{"formula": "the reaction CCO* → C2* + O* on Rh(111)", "xc": "RPBE//rev-vdW-DF2", "E_TS − E_IS, with the adsorbed reactant as initial state [eV]": 3.08}
{"formula": "CCCCC* → CCC* + C2* on Mo(321)", "xc": "rev-vdW-DF2", "remark": "this method missed its lab check", "E_TS − E_IS, with the adsorbed reactant as initial state [eV]": 0.57}